DFT results

## TiPtSi (Pnma)
DFT-r2SCAN results
B0: 204 GPa

## Al2Ga2BP5 (R3m), R3m order with 29% unlike pairs
DFT-HSE06 results
volume per atom: 19 Å3/atom

## wolframite-type GaTaO4 (P2/c), +3% biaxial strain in the (001) plane
SG4 results
me*: 0.91 m_e

## Pt4SiGe3 (Pm), +2% biaxial strain in the (100) plane, other dimensions held
DFT-r2SCAN results
mean nearest-neighbour distance: 2.471 Å
smallest first-neighbour distance of platinum: 2.392 Å
maximum first-shell Pt–neighbour separation r_max: 3.159 Å

## Bi2CF2 (P-3m1)
DFT-r2SCAN results
remark: without LO-TO splitting
ω_max(Γ): 366 cm-1

## Re3PtS4Te4 (R3m)
MACE-MPA-0 (machine-learned potential) results
stiffness matrix element C44: 13.27 GPa
Poisson's ratio νH in the Hill approximation: 0.308
aggregate compressional wave velocity VP: 2.903 km/s
transverse acoustic velocity vT in polycrystalline form: 1.528 km/s
elastic-constant Debye temperature TD: 178.3 K

## U2W (I4/mmm)
HSE03 results
volume per atom: 19 Å3/atom

## Pt3S2Te2Se2, sheet, +2% biaxial strain in its plane
DFT-PBEsol results
ionization potential (IP): 5.4 eV

## TiNi5 (F-43m)
EAM (force field) results
remark: without LO-TO splitting
ω_max(Γ): 442 cm-1

## Sn2S3Se (P-1)
r2SCAN+D3(BJ) results
E − E(Cm ordering): -2.010 meV atom⁻¹

## C7H6N4Te (P-1)
DFT (LDA) results
me*: 5.06 m_e

## C7H6N4Se (P-1)
r2SCAN+D3(BJ) results
remark: doubtful
me*: 4.71 m_e

## FrCsAu6Se4 (C2/m), +2.4% biaxial strain in the (010) plane
DFT-r2SCAN results
remark: doubtful: it relaxed to a cell whose proportions differ from the given one's by over 8%
hole effective mass (harmonic mean over directions): 0.569 m_e
E(ε) − E(0): 1.666 meV atom⁻¹
mean in-plane normal stress in the tension-positive convention: 0.358 GPa

## CuS (P63/mmc)
PBEsol+DMFT results
max. long-lived d moment (PM state): 0.028 μB
largest unscreened (instantaneous) d-shell local moment: 0.508 μB
quasiparticle mass enhancement 1/Z: 1.025

## Sc2FeRu3C2P2 (Cm), +1.6% biaxial strain in the (100) plane, other dimensions held
DFT-r2SCAN results
mean nearest-neighbour distance: 2.053 Å
smallest first-neighbour distance of scandium: 2.496 Å
maximum first-shell Sc–neighbour separation r_max: 2.586 Å

## Li2MgY3S6 (C2/m), +2.25% shear strain between [001] and [010]
HSEsol results
DOS near EF (about ±0.4 eV): 0.205 states/eV per atom

## GeSi5 (P2/c), +1% biaxial strain in the (001) plane
DFT-HSE06 results
maximum first-shell Ge–neighbour separation r_max: 2.410 Å
lattice strain perpendicular to the (001) planes: -0.734 %

## PbGeO4 (Cmmm)
DFT-PBEsol results
remark: without LO-TO splitting
ω_max(Γ): 705 cm-1

## Os2Al3Ga (C2)
DFT-r2SCAN results
enthalpy of formation: -0.5 eV per atom

## FeCu3Ni3 (R3m)
BEEF-vdW results
remark: doubtful: it includes the strain energy of another functional's geometry
enthalpy of formation: 0.1 eV per atom

## V2MoSe6 (P-6m2), +1% uniaxial strain along [11-20]
r2SCAN+rVV10 results
magnetic moment per atom: 0.2 μB per atom

## La2NTeF (C2/m), on the lattice of La2NSeF
DFT-HSE06 results
theoretical minimum direct band gap: 2.542 eV

## CuWO3F2 (P2_1/m)
PBEsol+U results
maximum spin magnetic moment on a single atom: 0.753 μB

## C10H8Cl2F2N2Pt (P-1), at 1.5 GPa
r2SCAN+D3(BJ) results
me*: 1.94 m_e

## Mg2SiGe2 (R3m)
DFT-r2SCAN results
density ρ: 2.978 g/cm³
mean nearest-neighbour distance: 2.539 Å
lattice parameter a: 3.712 Å
lattice parameter c: 62.22 Å
mean distance between the magnesium site and the 4 closest atoms: 2.907 Å

## MgGeZn4O6 (P3)
SevenNet-l3i5 (machine-learned potential) results
remark: without LO-TO splitting
ω_max(Γ): 534 cm-1

## Li2InBS4 (I-4)
DFT-r2SCAN results
me*: 0.45 m_e

## RuN3O3I (P6_3mc)
rVV10 results
remark: without LO-TO splitting
ω_max(Γ): 1780 cm-1

## Lu5Se4S (I4/mmm)
DFT-r2SCAN results
DOS near EF (about ±0.2 eV): 0.362 states/eV per atom

## Zn2Cd2S2SeTe (Fmm2)
GLLB-SC results
theoretical Eg: 1.6 eV

## GeSi3 (P3m1), on the lattice of SnSi3
DFT-r2SCAN results
mean nearest-neighbour distance: 2.468 Å
mean distance between the germanium site and the 4 closest atoms: 2.494 Å

## Ba2AgNiSb2 (P-6m2)
PBEsol+SOC results
DOS near EF (about ±0.2 eV): 0.629 states/eV per atom
maximum spin magnetic moment on a single atom: 0.184 μB
maximum absolute local orbital moment: 0.033 μB